Simulation summary

We ran HSE06 on H on S's site in 2H-WS2 (P63/mmc) (remark: this method missed its lab check) and found that its highest thermodynamically stable charge state is 1 e and its lowest stable charge state is -1 e.
When scandium-doped ZrO2 in the polar Pca2_1 phase, Sc on 6.25% of cation sites with compensating V_O on 1.56% of O sites (on a (001) polar-phase template at -1% epitaxial strain, in its own energetically favored orientation, one Zr30Sc2O63 quasirandom configuration) is calculated with HSE06 on r2SCAN+rVV10 geometries (remark: not checked against measurements), the top of the occupied states relative to that of the polar orthorhombic Pca2_1 film, anion-aligned is 0.00 eV and the conduction-band-minimum shift from the polar Pca21 film's value, anion-aligned is 0.00 eV.
We ran RPBE on the Σ41 (910)[001] symmetric tilt grain boundary in fcc Cu (remark: the same calculation in r2SCAN missed its lab check; may depend on the cell's size) and found that its γGB is 0.625 J m⁻².
When HfO2 with the monoclinic P21/c crystal structure (epitaxially strained to the (111) plane of the polar phase at 0% biaxial strain, in its own lowest-energy orientation) is calculated with r2SCAN+rVV10 (remark: not checked against measurements; the monoclinic phase is strongly distorted), the mean static relative permittivity at constant strain is 24.3, the static relative permittivity perpendicular to the film, strain fixed, long axis ~55° and twofold axis ~55° from the normal, normal in its acute angle is 20.1, the tr(ε∞)/3 is 4.55, the lowest principal static κ at fixed strain is 15.0, the middle principal static relative permittivity at fixed strain is 22.2 and the maximum principal value of the clamped static dielectric tensor (constant strain) is 35.6.